Computed values

formula & symmetry & theory & result \\
\hline
C9H14O4S & P-1 & r2SCAN+rVV10 & volume 8.5 Å³/atom \\
monoclinic Mg₂MnTaN₄ & P2/m, #10 & r2SCAN & resistivity times mean free path along worst axis 57.5 ×10⁻¹⁶ Ω m²; spin polarisation of current 7 % \\
LaHICl & P63mc & r2SCAN+rVV10 & electrons per atom (filled shells, La 5d) 1.8; electrons per atom (filled shells, La 4f) 0.2; band centre from the valence band top (filled shells, La 4f) -1.16 eV; electrons per atom (filled shells, H 1s) 1.1; band centre from the valence band top (filled shells, H 1s) -1.47 eV; electrons per atom (filled shells, I 5p) 5.2 \\
monoclinic C₁₀H₁₂IN₅O₃ & P2₁, #4 & r2SCAN+rVV10 & formation energy -0.20 eV/atom \\
hexagonal LaPtP & P6₃/mmc, #194 & r2SCAN & reflectance (450 nm) 35 %; reflectance (550 nm) 36 %; reflectance (633 nm) 36 %; reflectance (650 nm) 37 % \\
tetragonal ordered RhGa₀.₈Al₀.₂ & P4/mmm, #123 & r2SCAN & mean Bader charge (Rh) -0.95 e; mean Bader charge (Ga) 0.66 e; mean Bader charge (Al) 2.09 e \\
cubic Cs₂KInH₆ & Fm-3m, #225 & r2SCAN with spin–orbit coupling & valence spin splitting 0.00 meV; valence spin splitting coefficient α 0.00 eV Å; conduction spin splitting 0.00 meV; conduction spin splitting coefficient α 0.00 eV Å \\
hexagonal YInO₃ & P6₃cm, #185 & r2SCAN & mean Bader basin volume (Y) 12.5 Å³; mean Bader basin volume (In) 13.5 Å³; mean Bader basin volume (O) 14.7 Å³ \\
CsAgPuTe3 & Cmcm & r2SCAN+rVV10 & formation energy -1.04 eV/atom \\
orthorhombic Pt₇Zn₁₂ & Pbam, #55 & r2SCAN & theoretical band gap with spin-orbit coupling 0.00 eV \\
hexagonal LaIrAs & P6₃/mmc, #194 & r2SCAN & permittivity at 633 nm (ε1) 1.5; permittivity at 633 nm (ε2) 10 \\
monoclinic NiAsF & P2₁, #4 & r2SCAN shifted to the HSE06 gap & refractive index at 589 nm (at 45° from a) 3.36; refractive index at 589 nm (along b) 5.95; refractive index at 589 nm (at 42° from c) 4.45 \\
trigonal CaTiTeO₆ & P312, #149 & r2SCAN shifted to the HSE06 gap & onset of direct absorption at 1 per μm 4.68 eV; theoretical onset above band gap 0.38 eV; onset of direct absorption at 10 per μm 5.14 eV; direct absorption at 589 nm 0.00 per μm; efficiency of an ideal solar cell 0.5 μm thick by direct absorption 0.0 % \\
tetragonal Sr₂Ag₂TeSF₂ & P4mm, #99 & r2SCAN shifted to the HSE06 gap & theoretical onset above band gap 0.05 eV; onset of direct absorption at 10 per μm 3.90 eV; direct absorption at 589 nm 2.0 per μm; efficiency of an ideal solar cell 0.5 μm thick by direct absorption 22.1 % \\
rhombohedral La₄MgIn₂ & R-3m, #166 & r2SCAN & mean Bader charge (La) 0.96 e; mean Bader charge (Mg) 0.28 e; mean Bader charge (In) -2.07 e \\
LiInSi₂O₆ pyroxene & - & HSE06 & theoretical least direct gap 5.84 eV; theoretical band gap with spin-orbit coupling 5.69 eV \\
orthorhombic Hf₆CoRu₅ & Immm, #71 & r2SCAN & electrons per atom (filled shells, Hf 5d) 2.9; band centre from the Fermi level (filled shells, Hf 5d) -2.89 eV; electrons per atom (filled shells, Co 3d) 7.8; band centre from the Fermi level (filled shells, Co 3d) -2.34 eV; electrons per atom (filled shells, Ru 4d) 7.4; band centre from the Fermi level (filled shells, Ru 4d) -2.80 eV \\
cubic Ca₂MgIn & Fm-3m, #225 & r2SCAN & colour CIELAB (L*) 83; colour CIELAB (a*) -3; colour CIELAB (b*) -1; colour CIELAB (C*) 3 \\
tetragonal SmPdSb₂ & P4/nmm, #129 & r2SCAN & shear modulus 31.7 GPa; Young's modulus 83.0 GPa; Poisson ratio 0.31; density 8.57 g/cm³; hydrostatic bulk modulus 73.1 GPa; universal anisotropy index 0.03 \\
monoclinic Li₃Sr₂MoO₆ & C2/m, #12 & r2SCAN+U shifted to the HSE06 gap & theoretical onset above band gap 0.22 eV; onset of direct absorption at 10 per μm 3.87 eV; direct absorption at 589 nm 1.1 per μm; efficiency of an ideal solar cell 0.5 μm thick by direct absorption 4.6 % \\
monoclinic NiCrTe₄ & C2/m, #12 & r2SCAN+rVV10 & shear modulus 13.2 GPa; Young's modulus 35.7 GPa; Poisson ratio 0.35; density 6.93 g/cm³; hydrostatic bulk modulus 35.0 GPa; universal anisotropy index 3.5 \\
orthorhombic Hf₂Zn₃Ga & Fmmm, #69 & r2SCAN & reflectance (450 nm) 42 %; reflectance (550 nm) 48 %; reflectance (633 nm) 49 %; reflectance (650 nm) 49 % \\
monoclinic ordered AgIn₀.₅Al₀.₅ & C2/m, #12 & r2SCAN & nearest neighbours (Ag–Al) 2.73 Å; nearest neighbours (Ag–In) 2.94 Å \\
Hf4FeZn & P4/mcc & r2SCAN & states at Fermi level with spin-orbit coupling 0.94 per eV per atom; cohesive energy with spin-orbit coupling 5.12 eV/atom \\
orthorhombic YZrZn₁₀ & Pmmm, #47 & r2SCAN & volume 15.9 Å³/atom \\
triclinic K₄SnSiS₆ & P1, #1 & HSE06 & theoretical least direct gap 3.61 eV; theoretical band gap with spin-orbit coupling 3.58 eV; theoretical least direct gap with spin-orbit coupling 3.61 eV \\
orthorhombic La₂RhIrGa₄ & Amm2, #38 & r2SCAN & reflectance (450 nm) 49 %; reflectance (550 nm) 53 %; reflectance (633 nm) 55 %; reflectance (650 nm) 55 % \\
tetragonal Sr₂CuZn₃Sn₄ & P-4m2, #115 & r2SCAN & field gradient Vzz (Sr) 1.82 ×10²¹ V/m²; field gradient's asymmetry (Sr) 0.63; quadrupole coupling size (Sr) 13.4 MHz; highest NQR line (Sr) 2.17 MHz; field gradient Vzz (Cu) -1.39 ×10²¹ V/m²; field gradient's asymmetry (Cu) 0.00 \\
PbNi(SeO3)2 & Cmc21 & r2SCAN+U & log moment slope with log volume -0.01; hydrostatic bulk modulus 64.0 GPa \\
orthorhombic Ni₃Zn₂Ge & Cmmm, #65 & r2SCAN & colour CIELAB (L*) 75; colour CIELAB (a*) 0.00; colour CIELAB (b*) 10; colour CIELAB (C*) 10 \\
tetragonal La₂ScAg₃ & P4/mmm, #123 & r2SCAN & formation energy -0.24 eV/atom \\
rhombohedral CsAcO₂ & R-3m, #166 & r2SCAN with spin–orbit coupling & r2SCAN gap with the coupling 2.65 eV \\